First-principles data

freestanding (011)-oriented HfO₂ thin film 8 cation layers thick, cut from the ferroelectric orthorhombic Pca2_1 phase, P ∥ c, 2 × (O → 2 F) per face, 37 Å² cell / one-shot HSE06 on r²SCAN+rVV10 orbitals and geometries (remark: not checked against measurements; the bare film is only metastable) / ionisation potential shift relative to the clean slab (measured from the bulk valence band maximum, averaged over the two faces) 3.42 eV
gas-phase ligand exchange TaH3Cp2 + AlH3 → TaH4Cp + AlH2Cp / ωB97X-D3(BJ) / r(Ta–C) of the reacting bond in the first reactant 2.38 angstrom / Mayer bond order of the reacting Ta-C bond in the first reactant 2.00 / Ta Hirshfeld charge (first reactant) 0.25 e / R_Al–H (reacting bond in reactant 2) 1.59 angstrom / MBO(Al–H) for the reacting bond in the second reactant 0.95 / net atomic charge of Al in the second reactant from Hirshfeld analysis 0.49 e
monoclinic zirconium oxide, hydrogen interstitial paired with an yttrium-for-zirconium substitution, charge 0, atom: Zr with 7 O at 2.09 to 2.20 Å and 1 H at 2.36 Å, 2.4 Å from the defect / r²SCAN ΔSCF (remark: such values missed their lab check, which had only other elements) / Zr 3d core-level shift relative to the perfect crystal 0.16 eV / Zr 3d initial-state CLS vs. defect-free bulk 0.15 eV / core-hole screening component of the zirconium 3d XPS chemical shift vs. the defect-free crystal 0.01 eV
rutile stannic oxide (P4₂/mnm), tantalum-for-tin substitution paired with an aluminum-for-tin substitution, ground-state structure at each charge state q / HSE06 (remark: not checked against measurements) / formation energy change ΔE_form of the defect in charge state 0 for a -1.5% hydrostatic change in cell volume -197 meV / formation energy change ΔE_form of the defect in charge state 0 for a +1.5% hydrostatic change in cell volume 186 meV / ΔE_form (-2% biaxial strain, (001) plane, q = 0) -236 meV / ΔE_form (+2% biaxial strain, (001) plane, q = 0) 181 meV / change in defect formation energy at -1% strain under uniaxial stress along [100], charge state 0 -21 meV / change in defect formation energy at +1% strain under uniaxial stress along [100], charge state 0 23 meV
elementary step CH₃OH* + * → CH₃* + OH* on Ir(100) / rev-vdW-DF2 / stretched C-O bond length in the TS geometry (bond breaking) 2.18 angstrom / absolute value of the transition-state imaginary frequency, frozen slab 464 cm-1 / transition-state net Bader charge of the adsorbate -0.16 e / ZPE(TS) − ZPE(reactant state) -0.15 eV
hafnium zirconate (HfZrO₄) (Pc), titanium-for-hafnium substitution paired with a lanthanum-for-hafnium substitution, polar orthorhombic phase, Hf and Zr in alternate (001) planes, charge 0, spin 1/2, about C1 symmetry, nucleus: Ti with 7 O at 1.86 to 2.40 Å, part of the defect, 2.16 Å from the atom with the most spin / DD-PBE0 on HSE06 geometries (remark: transition-metal guests' couplings missed their lab check; a lower, rearranged state exists; much of the isotropic part may be the PAW potential's error; the orbital term is left out, and may be large) / isotropic HFCC of titanium-47 3.31 MHz
XeF₂/α-cristobalite SiO₂(101) with 4.9 F nm⁻², adsorbed as the whole molecule, 0.61 per square nanometre / r²SCAN+rVV10 / substrate deformation energy E_def,sub 0.03 eV / distortion energy of the adsorbate, E_dist,ads 0.01 eV / interaction energy of the strained adsorbate and surface in the distortion/interaction analysis -0.42 eV / E_ads,nl (nonlocal dispersion part of the adsorption energy) -0.16 eV / change in zero-point energy upon adsorption 0.01 eV / highest harmonic vibrational frequency of the adsorbate 548 cm-1
β-Si3N4(0001) with 6.0 NH2 and 6.0 NH per nm², band of the antisymmetric Hf-N stretch of NH2 bonded to Hf (2 modes per cell) at the reacting site before the step N-H* + N-Hf(NH2)3* → (N)2Hf(NH2)2* + NH3 (earlier: HfCl4 binds at N-H and loses Cl as HCl, then NH3 replaces the grafted group's Cl with NH2, releasing HCl (three times)), 1.5 nm² cell / PBEsol (remark: not checked against measurements; less sure, as it couples to atoms that were held; rough, from few k-points) / in-plane infrared intensity I_x + I_y per cell 240 km/mol
a-In–Ga–Zn–O with cation ratio In:Ga:Zn = 1:1:4, Zn atom (bonded to 4 O; to 5 O without the defect; 2.47 Å from the defect) at an O vacancy (charge 0; the missing O was bonded to 2 Ga and 2 Zn; nearest metals Ga at 1.5 Å, Ga at 1.6 Å, Zn at 2.5 Å, Zn at 2.8 Å and Zn at 3.3 Å) / r2SCAN (remark: such values missed their lab check; a learned potential made the glass; includes a lasting rearrangement of the glass) / ⁶⁷Zn quadrupolar coupling constant C_Q -14.5 MHz / quadrupolar asymmetry 0.59
short-circuited Hf(0001)/wurtzite ZnO(0001)/Hf(0001) capacitor, 8 cation planes thick, hcp Hf strained to fit the film, single domain / r²SCAN+rVV10 (remark: not checked against measurements; an interface reacted) / out-of-plane strain at the film centre with respect to bulk constrained to the same in-plane lattice 0.2 %
α-Al2O3 (R-3c), Y on Al's site next to interstitial H, charge +1 / r2SCAN / net atomic charge from Bader analysis for one O atom 3.5 Å from the center of the defect -1.67 e / net atomic charge from Bader analysis for one Al atom 3.9 Å from the center of the defect 2.51 e / net atomic charge from Bader analysis for one O atom 4.0 Å from the center of the defect -1.68 e / net atomic charge from Bader analysis for one O atom 4.3 Å from the center of the defect -1.67 e
bare Si0.5Ge0.5(100), with buckled dimers (p(2×2)), C atom (bonded to H and 2 O) of intact adsorbed HCOOH, coverage 0.82 per nm² / PBEsol ΔSCF on r²SCAN+rVV10 geometries (remark: one random arrangement of the alloy; less sure, as electrons probably drifted into a level that the hole pulls down) / C 1s binding energy (referenced to the vacuum level of the adsorbate-free surface, calibrated to one measured line) 292.86 eV
gas-phase reaction GeCl₂(OCH₃)₂ + CH₃OH → GeCl(OCH₃)₃ + HCl / PW6B95-D3(BJ)//ωB97X-D3(BJ) / ΔH_rxn at 298 K 27.0 kJ/mol
indium(III) phosphide (InP), indium vacancy paired with a sulfur-for-phosphorus substitution, ground-state structure at each charge state q / DD-r²SCAN / V_rel (q = -1, E_F = VBM) -13.8 Å^3 / ΔV_rel (q = -1, E_F = E_C) -27.8 Å^3 / minimum dE_f/dε over defect orientations for biaxial tensile strain in the (001) plane, q = -1, E_F at the VBM 41 meV/% / largest (most positive) strain derivative of the formation energy among defect orientations, (001) biaxial tension, charge state -1, Fermi level at the valence band maximum 63 meV/% / lowest slope of formation energy vs. tensile strain among defect orientations, uniaxial stress along [110], charge -1, Fermi level at the valence band maximum 12 meV/% / strain coefficient of the formation energy (tension positive) for uniaxial loading along [110] with free lateral relaxation, most positive over orientations, charge -1, Fermi level at E_V 50 meV/%
Ru/Si-terminated CsCl-type RuSi(110) precovered with 12.3 O per nm², with SiH₃SiHSiH₃ adsorbed, cell cross-section 0.97 nm^2 / rev-vdW-DF2 (remark: this method missed its lab check on clean surfaces; the surface itself rearranges; the layer rearranges into a lower form than its reference; a bond is so stretched that an adsorbate may be little more than its pieces; an adsorbed state may be short-lived; the search may have missed a lower arrangement of the layer; may include a further rebuilding of the surface; the clean surface was searched harder than the layer) / adsorption energy difference from the bare surface (positive if weaker) 2.36 eV
P in-diffusion at Al/Ir-terminated IrAl(110), θ = 2.0 P atoms nm⁻², penetration from the preferred surface site to the preferred site 2.15–4.3 Å deep / rev-vdW-DF2 + harmonic transition-state theory (remark: not checked against measurements; a whole plane shifted sideways, so it may depend on the slab's size; a lower route may have been missed; rough, as the saddle is mainly a motion of other atoms; the saddle leads to a state with a displaced host atom) / log₁₀ k (T = 200 °C, k in s⁻¹) -51.6 / log₁₀ k (T = 300 °C, k in s⁻¹) -40.4 / log₁₀ k (T = 400 °C, k in s⁻¹) -32.5
gallium(III) arsenide (GaAs), nitrogen-for-arsenic substitution paired with an arsenic antisite on the gallium site, charge 0, C3v symmetry, local vibrational mode: the highest of 2, 2-fold degenerate / r2SCAN / isotopic shift in harmonic frequency on replacing the defect's ¹⁴N with ¹⁵N -19.3 cm-1
amorphous InGaZnO4 of low density (5.53 g/cm³), O atom (bonded to 1 In and 2 Ga; to 1 In, 2 Ga and 1 Zn without the defect; 2.52 Å from the defect) at interstitial H (charge +1; as a hydroxyl; nearest metals In at 2.7 Å, In at 2.8 Å, In at 3.0 Å, Ga at 3.2 Å and Ga at 3.3 Å) / LAK on r²SCAN geometries (remark: such values missed their lab check; a learned potential made the glass; includes a lasting rearrangement of the glass) / ¹⁷O NMR quadrupolar coupling parameter C_Q 5.78 MHz
reaction Al(acac)Cl2* → Al(acac)Cl* + Cl* on Al/Cu-terminated θ-CuAl2(101), acac: acetylacetonate / RPBE//rev-vdW-DF2 (remark: no saddle, as the path falls straight to the products; the reactant is unbound in this method, so this means little) / energy barrier of the proposed pathway from the adsorbed reactant 0.02 eV
SiH₃SiH₂SiH₂ adsorbed on a silicon-terminated NbSi₂(101̄2) slab precovered with 5.2 iodine atoms per nm², cell cross-section 1.53 nm^2 / RPBE//rev-vdW-DF2 (remark: the same calculation in rev-vdW-DF2 missed its lab check on clean surfaces; the layer rearranges into a higher form than its reference, and a lower one may exist) / ΔE_f [SiH₄(g)/H₂(g) reference] 0.28 eV
a-In–Ga–Zn–O with cation ratio In:Ga:Zn = 10:1:1, In atom (bonded to 6 O at 2.14 to 2.31 Å) (the lower in coupling of 2 such), pristine, quenched model 7 / r²SCAN with semicore states (remark: such values missed their lab check, which had only other elements; a learned potential made the glass) / ¹¹⁵In nuclear quadrupole coupling constant (C_Q) 177 MHz
a-InZnO (In:Zn = 2:1), O atom (bonded to 4 In; 4.00 Å from the defect) at an O vacancy holding one H (charge +1; as H on metal; the missing O was bonded to 3 In and 1 Zn; nearest metals In at 2.3 Å, In at 2.4 Å, In at 2.4 Å, Zn at 2.7 Å and In at 2.9 Å) / LAK on r²SCAN geometries (remark: such values missed their lab check; a learned potential made the glass; the structure isn't a minimum in HSE06; includes a lasting rearrangement of the glass) / ¹⁷O NMR quadrupolar coupling parameter C_Q -3.43 MHz
one hydrogen atom introduced into the amorphous TaC structure, average over simulation cells, zero-point energy not included / r2SCAN (remark: not checked against measurements; the glass itself settled at a site, which makes this unsure; for H in metallic glasses such barriers are mostly above the measured ones; a learned potential made the glass) / diffusion activation energy E_D 1.59 eV
clean Al(111) surface, O atom (bonded to 3 Al of the surface) of reacted NO (split into N (on Al) and O (on Al)), adsorbate coverage of 0.91 per nm² / r²SCAN+rVV10 (remark: other products may be lower) / smallest r(O–Al) to a substrate atom 1.82 angstrom / max. O-Al bond length (adsorbate-substrate) 1.83 angstrom / z − z(top heavy atom of the adsorbate-free surface) 0.8 angstrom